Calculations on Cr at the Cu position (CrCu) in MnCo$_{2}$CuN (P2/m, no. 10) (1/6 substitution) with r²SCAN yield an average DOS within approximately ±0.4 eV of the Fermi level of 0.552 states/eV per atom, a spin polarisation in the vicinity of the Fermi level of -36.60 %, a net spin magnetization integrated over the cell of 43.23 μ_B and a highest spin magnetic moment among all atomic sites of 3.455 μ_B. Calculations on CaIn2SnBi2 (Pmc21) with r²SCAN yield a bulk elastic modulus of 34 GPa. Calculations on Nb$_{4}$NiPdS$_{8}$ (P$\bar{1}$, no. 2) with WC (remark: doubtful: it includes the strain energy of another functional's geometry) yield an enthalpy of formation of -1.05 eV/atom. Calculations on Ni5Ga2Si (I4/mmm) with GGA-PBEsol yield an enthalpy of formation of -0.42 eV/atom.